## hydroxylated α-Al2O3(0001) surface with 15.3 bridging OH groups per nm², C atom (in C2H6AlO3; bonded to 3 H and Al) of the adsorbed product of the step O-AlMe2* + O3 → O-AlMe(CH2-OOOH)* (earlier: AlMe3 monomer binds at O-H and loses Me as CH4), coverage 0.73 per nm²
r2SCAN on r2SCAN+rVV10 geometries results
remark: the product may have lower forms
C Bader charge (ground state): -0.72 e
final-state Bader charge of C, including the core-hole charge: -1.35 e
change in adsorbate Bader electron population from the ground state to the core-hole state (overestimates electron transfer): 0.11

## entrance complex for the MoBr3 + SiH3Br abstraction channel of the gas-phase MoBr4 + SiH3 reaction, quartet
ωB97M-V//ωB97X-D3(BJ) results
remark: not checked against measurements
enthalpy relative to the separated reactants at 298 K: -71.2 kJ mol⁻¹

## gaseous AlCl2(OtBu), name: (tert-butoxo)dichloroaluminium
r2SCAN-D4//ωB97X-D3(BJ) results
remark: not checked against measurements
adiabatic IE: 9.32 eV
adiabatic electron affinity E_ea: 1.03 eV
vertical electron detachment energy of the anion: 2.43 eV

## am-InGaZnO4, O atom (bonded to 2 In and 1 Ga; to 3 In and 1 Ga without the defect; 3.65 Å from the defect) at interstitial H (charge -1; as H on metal; nearest metals Ga at 1.8 Å, In at 1.9 Å, Ga at 2.7 Å, Zn at 3.0 Å and In at 3.1 Å)
HSE06 on r2SCAN geometries results
remark: such values missed their lab check; a learned potential made the glass; usually not the lowest form at this charge
¹⁷O quadrupolar coupling constant C_Q: 5.07 MHz

## clean (110) surface of tungsten, bis(tert-butylimido)bis(dimethylamido)molybdenum adsorbed on a full inhibitor layer of acetylacetone (enol) (bound by Hacac → C5H7O2* + ½ H2; 2.7 per nm²), 1.48 nm² cell, gas at 10 Pa
transition-state theory on r2SCAN+rVV10 results
remark: not checked against measurements; with estimated vibrations
log10 θ_mol,eq (fractional, non-reactive) at 250 °C: -8.1

## gas-phase reaction CH3N(CH3)CHCH2 → HN(CH3)2 + C2H2
CCSD(T)//PBE0-D3(BJ) results
remark: not checked against measurements
molar reaction enthalpy at 298 K: 156.6 kJ mol⁻¹

## elementary step Si2H6* → SiH3SiH2* + H* on N(CH3)2-covered Mo(110) with 4.5 preadsorbed N(CH3)2 per nm², 1.12 nm² cell
optB88-vdW//rev-vdW-DF2 results
remark: the same calculation in rev-vdW-DF2 missed its lab check on clean surfaces' barriers; it may split as it lands; the saddle is mainly another motion than the bond's breaking
reaction barrier measured from the adsorbed reactant: 0.96 eV

## gaseous Nb(SH)2, name: bis(sulfanyl)niobium
ωB97M-V without VV10//ωB97X-D3(BJ) results
net dipole moment: 2.68 D